Calculated properties

When the reaction AlMe2(OiPr) → AlC4H10O* + CH3* (AlMe2(OiPr) = isopropoxodimethylaluminium) on amorphous SiO2 with 4.1 OH per nm² (1.45 nm² cell) is calculated with HSE06-D3(BJ)//r2SCAN+rVV10 (remark: r2SCAN+rVV10 missed its lab check on barriers; one patch of a glass that a learned potential made; the slab has a lower form), the ΔE‡ relative to the separated reactants is 1.81 eV.